First-principles data

1. Nb2Mo2S7Se (Pm): r²SCAN+D3(BJ) cell parameter a 5.677 angstrom, unit-cell edge length b 3.277 angstrom, c lattice constant 12.26 angstrom
2. CsCl-type PdIn, Mo_{In} center, 1 in 16: PBEsol substitution energy 2.5 eV